| Formula | Symmetry | Case | Theory | Remark | Result |
|---|---|---|---|---|---|
| Ba5SeS4 | Immm | 300 K | r2SCAN+rVV10 | - | intragrain lattice thermal conductivity along a for a grain size of 100 nm 3.1 W/m·K; b-axis lattice thermal conductivity of a single 100 nm grain 3.0 W/m·K; lattice contribution to the thermal conductivity along c within one grain of size 100 nm 2.3 W/m·K |
| barium copper phosphide BaCu2P4 | Fddd | conduction electrons | r2SCAN + SOC | The undoped crystal's own electrons and holes change the coefficient by 10 μV/K or more up to 10²¹ per cm³ at 300 K, up to 10²¹ at 600 K and up to 10²¹ at 900 K, and the second set's often at heavier doping and lower temperature too. Those values, of which some even have their sign reversed, hang on the overlap, and on giving electrons and holes the same relaxation time. r2SCAN can close a real gap. HSE06 gives these bands no gap | Seebeck coefficient (1e+18 cm⁻³ doping, 300 K) -1 μV K⁻¹; Seebeck coefficient (1e+19 cm⁻³ doping, 300 K) -2 μV K⁻¹; Seebeck coefficient (1e+20 cm⁻³ doping, 300 K) -4 μV K⁻¹; Seebeck coefficient (1e+21 cm⁻³ doping, 300 K) -14 μV K⁻¹ |
| yttrium bismuth oxide YBiO3 | R3c | - | r²SCAN | - | thermal expansion coefficient along the a axis at room temperature -0.4 10⁻⁶/K; axial thermal expansivity (1/b)(db/dT) at room temperature -0.4 10⁻⁶/K; c-axis CTE at room temperature 7.1 10⁻⁶/K |
| CrAsTe | Pca21 | 600 K | r²SCAN | - | cubic anharmonicity of the forces at classical thermal amplitudes as a percentage of the harmonic term 22; percent 4-phonon contribution to τ⁻¹ of heat-carrying phonons 7; percentage contribution of tunneling to thermal conductivity 2 |
| SrAg2SiS4 | I222 | - | r²SCAN | - | formation energy per atom -1.0 eV/atom |
| manganese scandium iridium oxide MnScIrO6 | P-31c | 600 K | r2SCAN+U | metallic, and in good metals electrons carry most of the heat; the lattice part leaves out scattering by electrons, so may be too high | lattice heat conductivity 3.4 W/m·K; lattice contribution to thermal conductivity in the isotopically pure limit 3.5 W/m·K; lattice thermal conductivity at a grain size of 100 nm 3.0 W/m·K; lattice thermal diffusivity α_L 0.93 mm²/s; C_V per unit volume 3.69 MJ/(m³ K); mode-heat-capacity-weighted average anharmonic linewidth as a percentage of frequency 3.9 |
| RbBiS2 | R-3m | - | r2SCAN+rVV10 | - | rms vibrational amplitude of rubidium along a single axis at T = 0 K 0.052 angstrom; rms vibrational amplitude of bismuth along a single axis at T = 0 K 0.038 angstrom; rms vibrational amplitude of sulfur along a single axis at T = 0 K 0.057 angstrom |
| barium palladium oxide Ba2PdO3 | Immm | - | HSE06 + SOC | - | thermopower S (undoped, a direction, 900 K) 611 μV K⁻¹; thermopower S (undoped, b direction, 900 K) -804 μV K⁻¹; undoped c-axis Seebeck coefficient at 900 K -1016 μV K⁻¹ |
| barium magnesium antimonide BaMg2Sb2 | I4/mmm | - | r2SCAN+rVV10 | - | vibrational free energy at 50 K 25 meV/atom; vibrational free energy at 100 K 19 meV/atom; vibrational free energy at 200 K -7 meV/atom; vibrational free energy at 298 K -43 meV/atom; vibrational free energy at 600 K -199 meV/atom; vibrational free energy at 1000 K -464 meV/atom |
| HfZrON2 | I4mm | conduction electrons | r2SCAN + SOC | - | peak τ-scaled power factor σS²/τ at room temperature 10 ×10¹⁰ W/(m K² s); peak τ-scaled power factor σS²/τ at 600 K 20 ×10¹⁰ W/(m K² s); peak τ-scaled power factor σS²/τ at 900 K 29 ×10¹⁰ W/(m K² s) |
| SrYF5 | C2/c | - | r²SCAN | - | high-frequency dielectric constant 2.37; ionic contribution to the dielectric constant 13.7; refractive index 1.54; double refraction 0.023; sub-bandgap reflectance 0.045; clamped-ion polarisability 7.13 Å³ per formula unit |
| La3InO6 | Cmc21 | - | r²SCAN | signs depend on the cell's orientation | piezoelectric charge constant (d15) 7.7 pC/N; piezoelectric charge constant (d24) 9.8 pC/N; piezoelectric charge constant (d31) -1.1 pC/N; piezoelectric charge constant (d32) 0.3 pC/N; piezoelectric charge constant (d33) 1.2 pC/N |
| indium(III) arsenate (InAsO4) | I41/amd | 600 K | r²SCAN | - | a-axis lattice thermal conductivity 3.0 W/m·K; κ_ph ∥ b 3.0 W/m·K; lattice thermal conductivity κ_l in the c direction 3.8 W/m·K |
| calcium iron nitride Ca11Fe2N10 | Cm | 300 K | r²SCAN | - | median MFP of heat-carrying phonons 19 nm; median phonon group velocity (heat-carrying modes) 3.0 km s⁻¹; median τ of heat-carrying phonons 6.4 ps |
| half-Heusler LaPdBi | - | 600 K | r2SCAN+rVV10 | - | cubic anharmonicity of the forces at classical thermal amplitudes as a percentage of the harmonic term 24; percent 4-phonon contribution to τ⁻¹ of heat-carrying phonons 20; percentage contribution of tunneling to thermal conductivity 5 |
| Mn3Al10 | P63/mmc | - | r²SCAN | - | axial strain ε_a (%) at a volume strain of 1% 0.29; percent c-axis strain at 1% volumetric strain 0.43 |